{"compound": "CsMnBr3 (cesium manganese bromide)", "space_group": "#166", "method": "r²SCAN+U+rVV10", "in-plane electron effective mass m*ab [m_e]": 1.1, "electron effective mass me* along the c direction [m_e]": 5.9}